DFT results

formula & system & theory & remark & average electron speed at the Fermi level [10⁵ m/s] \\
\hline
1T-PtTe$_{2}$ & under biaxial strain of +1% in the (0001) plane & r2SCAN & doubtful & 5.038 \\